Computed values

Calculations on Rh1 Sc8 [I4/mmm, no. 139] with r2SCAN yield a states at the Fermi level per eV per atom of its element (Sc 3d) of 0.92 and a states at the Fermi level per eV per atom of its element (Rh 4d) of 0.16.